{"formula": "ordered In₀.₄Ga₀.₄Al₀.₂N", "sg": "No. 160", "xc": "PET-OMat-S (machine-learned potential)", "lowest zone-centre optic mode frequency (negative when imaginary) [cm⁻¹]": 62.27}
{"formula": "Cs₂CaCd₂Se₄", "sg": "No. 12", "xc": "r²SCAN+D3(BJ)-ATM", "lowest zone-centre optic mode frequency (negative when imaginary) [cm⁻¹]": 43.76, "average electronic part of the relative permittivity": 4.739, "direction-averaged n(0)": 2.177}
{"formula": "Ta₃In", "sg": "No. 123", "case": "ε_biax = -1.2% in the (100) plane", "xc": "DFT-PBEsol", "lowest zone-centre optic mode frequency (negative when imaginary) [cm⁻¹]": 110.2}
{"formula": "Cs₂Ga₂As₂O", "sg": "No. 12", "case": "strained +4.5% in shear between [100] and [010]", "xc": "DFT-PBEsol", "lowest zone-centre optic mode frequency (negative when imaginary) [cm⁻¹]": 49.67}
{"formula": "La₂Ni₃Ge", "sg": "No. 187", "case": "+1% equibiaxial strain in (0001), other strain components zero", "xc": "DFT-r2SCAN", "lowest zone-centre optic mode frequency (negative when imaginary) [cm⁻¹]": 71.50}
{"formula": "LuBrI2", "sg": "P21/m", "case": "-1.5% biaxial strain in the (010) plane", "xc": "HSE06+D3(BJ)", "lowest zone-centre optic mode frequency (negative when imaginary) [cm⁻¹]": 42.63}
{"formula": "ZrSn₂S₃Se₃", "sg": "No. 156", "case": "ε_biax = +0.5% in the (0001) plane", "xc": "HSE06+D3(BJ)", "lowest zone-centre optic mode frequency (negative when imaginary) [cm⁻¹]": 24.85}
{"formula": "ordered In₀.₅Ga₀.₅S₀.₅Te₀.₅", "sg": "No. 164", "xc": "PBEsol+D3", "lowest zone-centre optic mode frequency (negative when imaginary) [cm⁻¹]": 23.21}